DFT results

TiPtSi (F4̄3m)
functional: DFT (r2SCAN)
heat of formation: -1.1 eV atom⁻¹

BaNiO₂ (P6/mmm)
functional: r2SCAN+U
magnetization M: 0.0 Bohr magnetons per atom

CaSn(OH)₂S₂(101̄3) surface (P3̄m1)
functional: r2SCAN+rVV10
specific surface energy: 0.5 J/m²

LaTa₃O₆ (P6₃22), gap: HSE06, wavelength: 589, thickness: 500
functional: r2SCAN with independent particles and HSE06's gap
polarization anisotropy of the absorption onset: 0.10 eV
abs. coeff. (589 nm): 0.00 per μm
photovoltaic efficiency limit for an absorber thickness of 500 nm: 8.8 %
ε∞ (IPA): 7.12

Ga₁₁O₁₅N (P1)
functional: Boltzmann equation in r2SCAN
wave-like tunneling fraction of the lattice thermal conductivity at 300 K from the Boltzmann transport equation with r2SCAN: 4.61 %
ratio of the largest to the smallest principal lattice thermal conductivity at 300 K calculated with r2SCAN: 1.2
lowest directional κL at 300 K (r2SCAN): 11.77 W m⁻¹ K⁻¹
average frequency-normalised phonon broadening at 300 K at the r2SCAN level: 1.7 %
isotropic average of the lattice thermal conductivity tensor at 300 K (Boltzmann transport, r2SCAN meta-GGA): 12.95 W m⁻¹ K⁻¹

Pt2Te13 (P21/m)
functional: r2SCAN+rVV10
magnetization M: 0.0 Bohr magnetons per atom

PtSeS (P3m1)
functional: r2SCAN+rVV10
calculated Eg (direct): 0.69 eV

NdCrOSe₂ (C2/m)
functional: hybrid DFT (HSE06)
remark: 4f levels left out
calculated Eg (direct): 1.07 eV

CaSiN₂(011) surface (Pbca)
functional: DFT (r2SCAN)
specific surface energy: 1.7 J/m²

SnBi₂Sb₂ (P3̄m1)
functional: DFT (r2SCAN)
volume: 32 Å³ per atom

AgBiGe₂Se₄ (Cm)
functional: hybrid DFT (HSE06)
calculated bandgap energy: 0.8 eV

KI (Fm3̄m)
functional: G0W0@r2SCAN (with r2SCAN's spin-orbit coupling added)
calculated G0W0+SOC direct band gap: 6.27 eV
calculated difference between the direct and fundamental band gaps (G0W0+SOC): 0.00 eV

Ca4GaSe3 (Cmcm), (101) surface
functional: DFT (r2SCAN)
work function: 2.9 eV

3R-CaSi₂(101̄4) surface
functional: r2SCAN+rVV10
work function: 3.3 eV

CdTiO3 (Pnma)
functional: HSE06, on the structure from r2SCANh, of the electrons alone, at long wavelengths
HSE06 refractive index: 2.386
HSE06 birefringence: 0.017

LaB₃O₆ (P2₁)
functional: hybrid DFT (HSE06)
heat of formation: -2.9 eV atom⁻¹